{"formula": "clean (111)A surface of InP with 2×2 reconstruction", "case": "neutral Ga atom on In's site, 1.80 nm² slab cell", "xc": "r2SCAN+rVV10", "remark": "this method missed its lab check", "segregation energy from the fifth atomic plane to the topmost plane (negative means favourable) [eV]": 0.05, "energy change on moving the solute from the fifth to the third atomic layer (negative if favourable) [eV]": -0.03}
{"formula": "clean GaN(11-20)", "case": "neutral Y atom on Ga's site, 1.14 nm² cell", "xc": "HSE06-D3(BJ)//r2SCAN+rVV10", "remark": "r2SCAN+rVV10 missed its lab check", "segregation energy from the fifth atomic plane to the topmost plane (negative means favourable) [eV]": -1.56, "segregation energy, atomic layer 5 → atomic layer 2 (negative values favor segregation) [eV]": -0.20, "energy change on moving the solute from the fifth to the third atomic layer (negative if favourable) [eV]": -0.12, "energy change on moving the substituent from the fifth atomic layer to the fourth (negative if favourable) [eV]": 0.04}